Ca2LaAlN (space group Cmmm) by DFT-PBEsol → density of states within about 0.4 eV of the Fermi level 0.807 states/eV per atom
CaLa2InO (space group P4/mmm), neutral Ca-on-La antisite, 30-atom cell by r2SCAN+D3(BJ) → density of states within about 0.4 eV of the Fermi level 0.498 states/eV per atom
MgPt3 (space group Pm-3m) by mBEEF → density of states within about 0.4 eV of the Fermi level 0.720 states/eV per atom
Zn3Cu2Hf3 (space group P-62m), neutral Cu antisite on the Zn site (Cu_Zn), periodic cell with 24 atoms by DFT-PBEsol → density of states within about 0.4 eV of the Fermi level 0.777 states/eV per atom
PdCoSb2 (space group P-3m1) by r2SCAN+rVV10 → density of states within about 0.4 eV of the Fermi level 0.564 states/eV per atom
Mo2Ti2S5Te3 (space group P3m1), neutral Te vacancy defect (Vac_Te) (site 3 of 3), periodic cell with 36 atoms by HSE03 → density of states within about 0.4 eV of the Fermi level 0.320 states/eV per atom
Y2Pt3AlSi4 (space group P-4m2), Sc substituting for Y, 1 in 8 by hybrid DFT (HSE06) → density of states within about 0.4 eV of the Fermi level 0.224 states/eV per atom
Ni7Fe (space group P-6m2) by WC → density of states within about 0.4 eV of the Fermi level 1.446 states/eV per atom, spin polarisation near the Fermi level -58.31 %, largest spin moment on one atom 2.333 μB
CuTi5Sb2 (space group C2/c) by DFT (r2SCAN) → density of states within about 0.4 eV of the Fermi level 1.063 states/eV per atom
NbNaRb2OF5 (space group I4mm), Cl incorporated on the F sublattice (Cl_F) (4-fold site), 1 of 20 replaced by hybrid DFT (HSE06) (remark: doubtful: the average over energy may be far from the value at the Fermi level itself, and can even change the other way) → density of states within about 0.4 eV of the Fermi level 0.277 states/eV per atom
Ni2Ta9S6 (space group P-62m) by r2SCAN+SOC → density of states within about 0.4 eV of the Fermi level 0.425 states/eV per atom
NiLaO3 (space group Imma), Zn incorporated on the Ni sublattice (Zn_Ni), 1 of 8 replaced by DFT-PBEsol → density of states within about 0.4 eV of the Fermi level 0.316 states/eV per atom, spin polarisation near the Fermi level -7.25 %, largest spin moment on one atom 0.208 μB
FeTi2Si2 (space group C2/m) by DFT (r2SCAN) (remark: doubtful: the average over energy may be far from the value at the Fermi level itself, and can even change the other way) → density of states within about 0.4 eV of the Fermi level 0.597 states/eV per atom
Mg14NbGa (space group P-6m2) by DFT-PBEsol → density of states within about 0.4 eV of the Fermi level 0.477 states/eV per atom
CrMo4Ta3 (space group P4/mmm), Fe incorporated on the Cr sublattice (Fe_Cr), 1 of 4 replaced by DFT-PBEsol → density of states within about 0.4 eV of the Fermi level 0.614 states/eV per atom, spin polarisation near the Fermi level 5.98 %, net spin moment of the cell 1.512 μB, largest spin moment on one atom 1.819 μB
CuAgScY (space group P4mm), Pd incorporated on the Cu sublattice (Pd_Cu), 1 of 8 replaced by BEEF-vdW → density of states within about 0.4 eV of the Fermi level 0.904 states/eV per atom
Mn4Ir2Rh4Pt2Al3Ga (space group Fmm2) by DFT (r2SCAN) → density of states within about 0.4 eV of the Fermi level 0.219 states/eV per atom, spin polarisation near the Fermi level 51.59 %, largest spin moment on one atom 3.865 μB
ZrSc5Sb6 (space group C2/m), neutral Sc vacancy defect (Vac_Sc) (site 2 of 3), periodic cell with 48 atoms by BEEF-vdW → density of states within about 0.4 eV of the Fermi level 0.280 states/eV per atom
Ba2Zn2GeSn (space group P-6m2), Bi incorporated on the Sn sublattice (Bi_Sn), 1 of 4 replaced by DFT-PBEsol → density of states within about 0.4 eV of the Fermi level 0.423 states/eV per atom
hcp aluminum (space group P6_3/mmc) by MS-B86bl → density of states within about 0.4 eV of the Fermi level 0.411 states/eV per atom
cubic Laves phase Co2Yb by BEEF-vdW (remark: 4f moments left out) → density of states within about 0.4 eV of the Fermi level 1.168 states/eV per atom, spin polarisation near the Fermi level -68.29 %, largest spin moment on one atom 1.450 μB
2H-TaS2 (space group P63/mmc), Si substituting for S, 1 in 16 by rVV10 → density of states within about 0.4 eV of the Fermi level 0.642 states/eV per atom
TiHfSi (space group P31m) by hybrid DFT (HSE06) → density of states within about 0.4 eV of the Fermi level 0.403 states/eV per atom
AgRh2Ba4 (space group I-42d), Cu incorporated on the Ag sublattice (Cu_Ag), 1 of 4 replaced by DFT (r2SCAN) → density of states within about 0.4 eV of the Fermi level 0.487 states/eV per atom
Ni2Ge (dinickel germanide) (space group P6_3/mmc), Co incorporated on the Ni sublattice (Co_Ni) (14-fold site), 1 of 24 replaced by DFT (r2SCAN) → density of states within about 0.4 eV of the Fermi level 0.567 states/eV per atom
Sc3Si5 (space group P31m), neutral H interstitial (H_i), periodic cell with 24 atoms by vdW-DF-C09 → density of states within about 0.4 eV of the Fermi level 0.283 states/eV per atom
Ru4Bi7Pb (space group Cm) by HISS → density of states within about 0.4 eV of the Fermi level 0.283 states/eV per atom
Nb3TaAs2P2 (space group C2), Pb incorporated on the As sublattice (Pb_As) (site 2 of 2), 1 of 8 replaced by hybrid DFT (HSE06) → density of states within about 0.4 eV of the Fermi level 0.227 states/eV per atom
Ba3MgY3Se8 (space group R-3m) by DFT (r2SCAN) → density of states within about 0.4 eV of the Fermi level 0.215 states/eV per atom
Ca5InGa2 (space group Fmmm) by r2SCAN+SOC → density of states within about 0.4 eV of the Fermi level 0.713 states/eV per atom
Al5PtCo2Ir2 (space group C2/m) by HSEsol → density of states within about 0.4 eV of the Fermi level 0.246 states/eV per atom
CuUP2 (space group I4/mmm), As incorporated on the P sublattice (As_P) (4-fold site), 25% As doping by optB88-vdW → density of states within about 0.4 eV of the Fermi level 1.403 states/eV per atom, spin polarisation near the Fermi level 69.36 %, net spin moment of the cell 3.724 μB, largest spin moment on one atom 1.819 μB